Computed values

When the dissociative step H2* → 2 H* on the Rh(111) slab precovered to 2.5 MeCp nm⁻² (slab area 1.57 × 10⁻¹⁴ cm² per cell) is calculated with harmonic transition-state theory on RPBE//rev-vdW-DF2 (remark: any barrier to entering the layer is left out; no saddle, as the path falls straight to the products), the decadic logarithm of the reactive sticking coefficient at 300 °C in the absence of blocking by the layer is -4.7.

When O transfer to the surface (MoO2Br2* → MoOBr2* + O*) on the Si-terminated (112) slab of tetragonal MoSi2 with a preadsorbed Br layer of 6.5 atoms nm⁻² (slab area 1.24 × 10⁻¹⁴ cm² per cell) is calculated with harmonic transition-state theory on r²SCAN+rVV10//rev-vdW-DF2 (remark: the same calculation in rev-vdW-DF2 missed its lab check on clean surfaces' barriers; the layer has a lower arrangement that the search missed; the saddle has no imaginary mode on a rigid slab; the surface itself rearranges; may be too fast, as any rise to the separated fragments isn't counted), the decadic logarithm of the reactive sticking coefficient at 300 °C in the absence of blocking by the layer is 0.0.

When the reaction Si3H8* → SiH3SiH2* + SiH3* on Si-terminated NiSi2(111) precovered with 1.7 PF3 per nm² (slab area 1.15 × 10⁻¹⁴ cm² per cell) is calculated with harmonic transition-state theory on r²SCAN+rVV10//rev-vdW-DF2 (remark: the same calculation in rev-vdW-DF2 missed its lab check on clean surfaces' barriers; any barrier to entering the layer is left out; only an estimate, as no saddle converged), the decadic logarithm of the reactive sticking coefficient at 300 °C in the absence of blocking by the layer is -7.0.

We ran harmonic transition-state theory on r²SCAN+rVV10//rev-vdW-DF2 on NH3* dissociation into NH2* + H* on the Mo(321) surface at an acac coverage of 1.8 nm⁻² (1.67 nm² cell, acac: acetylacetonate) (remark: the same calculation in rev-vdW-DF2 missed its lab check on clean surfaces' barriers; the layer has a lower arrangement that the search missed; any barrier to entering the layer is left out) and found that its decadic logarithm of the reactive sticking coefficient at 300 °C in the absence of blocking by the layer is 0.0.

We ran harmonic transition-state theory on RPBE//rev-vdW-DF2 on the reaction Ru(tmm)(CO)3* → Ru(CH2C(CH)CH2)(CO)3* + H* on Ru(10-15) precovered with 8.9 NH per nm² (1.69 nm² cell, tmm: trimethylenemethane) (remark: may be too fast, as any rise to the separated fragments isn't counted) and found that its decadic logarithm of the reactive sticking coefficient at 300 °C in the absence of blocking by the layer is -27.8.

We ran harmonic transition-state theory on rev-vdW-DF2 on the splitting of surface-bound HCOOH into surface-bound CHOH and O on the iridium (111) surface already carrying 1.9 ethylcyclopentadienyl ligands per square nanometer (slab area 1.61 × 10⁻¹⁴ cm² per cell) (remark: this method missed its lab check on clean surfaces' barriers; any barrier to entering the layer is left out) and found that its decadic logarithm of the reactive sticking coefficient at 300 °C in the absence of blocking by the layer is -6.6.

When the reaction Cu(hfac)(cod)* → Cu(cyclo[CH2CH2CHCHCH2CHCHCH])(hfac)* + H* on Al-terminated θ-CuAl2(001) precovered with 13.7 H per nm² (1.83 nm² cell, cod: 1,5-cyclooctadiene, hfac: hexafluoroacetylacetonate) is calculated with harmonic transition-state theory on RPBE//rev-vdW-DF2 (remark: the surface itself rearranges; the layer rearranges into a higher form than its reference, and a lower one may exist; may include a further rebuilding of the surface; any barrier to entering the layer is left out; may be too fast, as any rise to the separated fragments isn't counted), the decadic logarithm of the reactive sticking coefficient at 300 °C in the absence of blocking by the layer is -19.2.

When H transfer to the surface (SiH3CH3* → SiH2CH3* + H*) on the Si-terminated (112) slab of tetragonal WSi2 with a preadsorbed Br layer of 6.4 atoms nm⁻² (slab area 1.24 × 10⁻¹⁴ cm² per cell) is calculated with harmonic transition-state theory on optB88-vdW//rev-vdW-DF2 (remark: the same calculation in rev-vdW-DF2 missed its lab check on clean surfaces' barriers; the layer has a lower arrangement that the search missed; the surface itself rearranges), the decadic logarithm of the reactive sticking coefficient at 300 °C in the absence of blocking by the layer is -10.8.

We ran harmonic transition-state theory on optB88-vdW//rev-vdW-DF2 on the reaction ScCp3* → Sc(cyclo[CCHCHCHCH])Cp2* + H* on Sc/Si-terminated ScSi(010) (axes c < a < b) (remark: the same calculation in rev-vdW-DF2 missed its lab check on barriers) and found that its log10 of the reaction probability per incident gas molecule at 300 °C is 0.0.

When the reaction AlI3* → AlI2* + I* on Al-terminated γ-TiAl(110) precovered with 8.8 Cl per nm² (slab area 1.37 × 10⁻¹⁴ cm² per cell) is calculated with harmonic transition-state theory on rev-vdW-DF2 (remark: this method missed its lab check on clean surfaces' barriers; the layer has a lower arrangement that the search missed; the surface itself rearranges; the layer rearranges into a higher form than its reference, and a lower one may exist; the search may have missed a lower arrangement of the layer; may include a further rebuilding of the surface; the layer is metastable; any barrier to entering the layer is left out; may be too fast, as any rise to the separated fragments isn't counted), the decadic logarithm of the reactive sticking coefficient at 300 °C in the absence of blocking by the layer is 0.0.

We ran harmonic transition-state theory on RPBE//rev-vdW-DF2 on the reaction Ni(acac)2* → Ni(acac)* + acac* on Ni/Si-terminated NiSi(111) precovered with 3.9 I per nm² (1.54 nm² cell, acac: acetylacetonate) (remark: no saddle, and the path may rise further; may be too fast, as any rise to the separated fragments isn't counted; DFT didn't follow the whole path) and found that its decadic logarithm of the reactive sticking coefficient at 300 °C in the absence of blocking by the layer is -24.7.

When the reaction Al(C2H5)2(MeCp)* → Al(C2H5)2* + (MeCp)* on Al-terminated D023-ZrAl3(110) is calculated with harmonic transition-state theory on RPBE//rev-vdW-DF2 (remark: a reactant or product has no intact minimum), the log10 of the reaction probability per incident gas molecule at 300 °C is -9.9.